Within r2SCAN on HSE06 geometries, iron replacing silicon (Fe_Si) in β-Si3N4 (charge +1, spin 5/2, about Cs symmetry, nucleus: N with 2 Si at 1.74 Å and 1 Fe at 1.85 Å, 1.85 Å from the atom with the most spin) (remark: a state with opposed spins is lower; not HSE06's ground state; in a test radical the isotropic part was over 25% off the all-electron value) is found to have an isotropic ¹⁴N hfcc of 2.60 MHz and a ¹⁴N dipolar HFCC A_dip (A∥ = A_iso + 2A_dip) of -1.69 MHz.